DFT results

## NaTiF$_5$ (No. 24)
r2SCAN meta-GGA results
average volume per atom: 17 Å³ per atom

## CuGaO$_3$ (No. 148)
r²SCAN+rVV10 results
ΔH$_f$: -1.3 eV per atom

## Ca$_3$SbCl$_9$ (No. 221)
DD-RSH-CAM with spin-orbit coupling results
calculated bandgap difference (lowest direct − fundamental, DD-RSH-CAM): 0.00 eV

## iron(II) chromate (FeCrO$_4$) (No. 65)
r²SCAN+U results
max. atomic moment: 3.84 μ_B
J$_s$: 0.00 T
absolute spin polarisation at the Fermi level: 0.0 %
energy gain of the FM state over the most stable alternative spin configuration: -33 meV per magnetic atom

## potassium bismuth sulfide (KBiS$_2$) (No. 166)
r²SCAN+rVV10 results
magnetic moment per atom: 0.0 μ_B/atom

## Hg$_4$Cd (No. 198)
r2SCAN meta-GGA results
theoretical density: 11.69 g/cm³
E$_{compound}$ − E$_{competing}$ phases: 33 meV/atom
cohesive energy per atom: 0.56 eV per atom
N(E$_F$): 0.129 per eV per atom

## DyHO (No. 139)
r2SCAN meta-GGA results
ΔH$_f$: -2.4 eV per atom

## LiFeO2 (P41212)
DFT (PBE) results
theoretical density: 3.37 g/cm³
E$_{compound}$ − E$_{competing}$ phases: 9 meV/atom
cohesive energy per atom: 4.85 eV per atom
experiment: LiFeO2 (cubic, Fm-3m): density = 4.368 g/cm³ (single crystal)

## Co4Sb5As3 (P1)
r2SCAN meta-GGA results
ΔH$_f$: -0.1 eV per atom

## Mn$_3$Ni (No. 225)
r2SCAN meta-GGA results
max. atomic moment: 3.71 μ_B
J$_s$: 1.03 T
absolute spin polarisation at the Fermi level: 10 %
energy gain of the FM state over the most stable alternative spin configuration: -119 meV per magnetic atom

## K$_8$Ni$_2$Mo$_3$O$_{16}$ (No. 5)
r²SCAN+U results
remark: the magnetic order is undecided
magnetic moment per atom: 0.1 μ_B/atom

## BaThF$_6$ (No. 187)
r2SCAN meta-GGA results
ΔH$_f$: -4.3 eV per atom